Simulation summary

compound & space group & system & method & remark & electron effective mass [m₀] \\
\hline
GeO4Zr & R-3m & - & r²SCAN & - & 0.49 \\
Br2Cs4I3Rb & P4/mmm & - & GGA-PBE & - & 0.31 \\
Al6AsP4Sb & Cm & - & GGA-PBEsol & doubtful & 0.31 \\
CdMgO6Zn4 & Cm & -2.4% [010] uniaxial strain & GGA-PBE & - & 0.16 \\
LiPSe4Zn & I-4 & constrained to the LiZnPS4 lattice & GGA-PBEsol & - & 0.67 \\
Pb2ScNbO6 & P4/mmm & - & revTPSS & doubtful & 0.41 \\
O4TiZr & C2/m & +1.6% [010] uniaxial strain & GGA-PBE & - & 2.16 \\
HfZrSn2O8 & Pm & - & GGA-PBEsol & - & 0.60 \\